Simulation summary

At the PBE level, La1 Li1 O6 Sn2 (Fm-3m, no. 225) shows a Voigt–Reuss–Hill shear modulus of 80.10 GPa, a Young's modulus (Voigt–Reuss–Hill average) of 204.7 GPa, an elastic modulus C11 of 293.9 GPa, an elastic modulus C12 of 82.91 GPa and an elastic modulus C44 of 66.55 GPa.